When the (1 1 0) surface plane of Zr2RePd in Fm-3m is calculated with r²SCAN+rVV10, the surface energy is 2.20 J/m^2.